Calculated properties

* a-InGaZnO4 (low density, 4.75 g/cc), O atom (of a hydroxyl; neighbours Ga at 1.88 Å (which has 4 O), In at 2.14 Å (4 O); H at 0.967 Å; 0.97 Å from the defect) at two interstitial H from a split H2 (charge 0; as one H on metal and a hydroxyl; the metals nearest to either H are Zn at 1.9 Å, In at 1.9 Å, Ga at 2.4 Å, In at 2.5 Å and Zn at 3.2 Å): LAK on r2SCAN geometries (remark: such values missed their lab check; a learned potential made the glass) ¹⁷O quadrupole coupling C_Q (eQV_zz/h) 7.36 MHz, asymmetry parameter η of the electric field gradient tensor 0.84
* CH3I on the (001) face of Al/Cu-terminated η2-CuAl in the b < c < a setting: rev-vdW-DF2 (remark: this method missed its lab check on binding energies) harmonic ΔG_ads at 200 °C, 10 Pa 0.48 eV, harmonic ΔG_ads at 300 °C, 10 Pa 0.69 eV, harmonic ΔG_ads at 400 °C, 10 Pa 0.90 eV
* nitrogen adatom on a single layer of GaS in vacuum, with no substrate: rev-vdW-DF2 (remark: the same atoms are lower as another defect; such values missed their lab check) (0/+) defect level above the top of the valence band -0.04 eV, (0/+) defect level below the bottom of the conduction band 2.47 eV, position of the +1/0 defect transition level relative to E_vac -6.49 eV, (-/0) defect level above the top of the valence band 1.56 eV, (-/0) defect level below the bottom of the conduction band 0.87 eV, position of the 0/-1 defect transition level relative to E_vac -4.89 eV
* adsorbate-free Cu(111), C atom (bonded to 3 H and O; C-O 1.40 Å) of intact adsorbed Al(OMe)3, 1.14 nm⁻² coverage: RPBE ΔSCF on r2SCAN+rVV10 geometries (remark: not checked against measurements) core-level C 1s binding-energy shift (relative to C bonded to 3 H and O in gaseous Al(OMe)3, after adding the adsorbate-free surface's work function) -1.72 eV
* BCl3 on pristine rutile-type GeO2(110), molecular adsorption, coverage 0.93 nm⁻²: r2SCAN+rVV10 (remark: at best metastable, as a reacted form is lower in r2SCAN+rVV10) E_def(surface) 0.05 eV, molecular deformation energy on adsorption 0.02 eV, E_int between the deformed adsorbate and surface -0.81 eV, non-local dispersion part of the adsorption energy -0.39 eV, change in vibrational zero-point energy (ZPE) due to adsorption 0.02 eV, highest harmonic vibrational frequency of the adsorbate 988 cm⁻¹
* an N dangling bond (backed by two Si) with added F near the interface of Si3N4 on Si(001), 4.1 Å into the amorphous Si3N4 from interface 2: HSE (remark: one site in one model; the site was built around H, so may be tight; a lower structure may be missing; not checked against measurements) energy gained by binding F, relative to interstitial F 4.5 Å into a-Si3N4, for EF at the Si valence-band edge -1.23 eV, F passivation (binding) energy vs. interstitial F at 4.5 Å depth in amorphous Si3N4, EF − EV = Eg/2 in Si, positive if bound -2.35 eV, F passivation (binding) energy vs. interstitial F at 4.5 Å depth in amorphous Si3N4, EC − EF = 0 in Si, positive if bound -3.48 eV
* monoclinic hafnium dioxide [P2_1/c], Ca_Hf-Nb_Hf associate, charge -2, spin 1/2, about C1 symmetry, nucleus: Hf with 7 O at 2.05 to 2.24 Å, 3.41 Å from the atom with the most spin: r2SCAN on HSE06 geometries (remark: hardly checked against measurements for such a metal; the isotropic part lacks core polarization) isotropic component of the ¹⁷⁷Hf hyperfine tensor 15.1 MHz, dipolar ¹⁷⁷Hf hyperfine coupling constant T (A∥ = a_iso + 2T) 0.23 MHz
* reaction Ru(Me-amd)2(CO)2* → Ru(Me-amd)2(CO)* + CO* on Ru(10-15) precovered with 5.9 CO per nm², 1.69 nm² cell, Me-amd: N,N'-dimethylacetamidinate: harmonic transition-state theory on rev-vdW-DF2 (remark: this method missed its lab check on clean surfaces' barriers; the saddle has no imaginary mode on a rigid slab; any barrier to entering the layer is left out; may be too fast, as any rise to the separated fragments isn't counted) log₁₀ of the reaction probability per gas-surface collision at 300 °C, without blocking by the layer 0.0
* amorphous Ga2O3, 11 non-hydroxyl O atoms (those within 4 Å of the defect) at interstitial H (charge -1; as a hydroxyl; nearest metals Ga at 2.4 Å, Ga at 2.5 Å, Ga at 2.7 Å, Ga at 2.9 Å and Ga at 3.2 Å): r²SCAN (remark: not checked against measurements; a learned potential made the glass; metals trap two of the electrons; includes a lasting rearrangement of the glass; without the cell's charged background, about 0.2 eV higher per unit of positive charge) average O 1s XPS binding-energy shift (initial-state approximation, referenced to the same atoms without the defect) -0.15 eV
* amorphous InGaO_x (In/Ga = 1/1), O atom (bonded to 3 In and 1 Ga at 1.86 to 2.43 Å), pristine structure from quench run 7: LAK on r2SCAN geometries (remark: such values missed their lab check; a learned potential made the glass; the sign means little, as η is near 1) ¹⁷O quadrupole coupling C_Q (eQV_zz/h) -2.46 MHz
* product complex of the vapor-phase ligand redistribution MoF5 + AlH(CH3)2 → MoHF4 + Al(CH3)2F, multiplicity: doublet: ωB97X-V distance between the Al and F atoms that become bonded in the reaction 1.82 angstrom, Mayer bond order (MBO) of the Al–F bond created during the reaction 0.57
* sinoite (disilicon dinitride oxide), Cr_Si, charge 0, spin 1, about C1 symmetry, nucleus: Si with 1 O at 1.62 Å and 3 N at 1.71 to 1.73 Å, 3.0 Å from the atom with the most spin: PBEsol on HSE06 geometries (remark: the isotropic part lacks core polarization) ²⁹Si a_iso -12.3 MHz, ²⁹Si anisotropic hyperfine parameter b (with A∥ = a + 2b) -1.14 MHz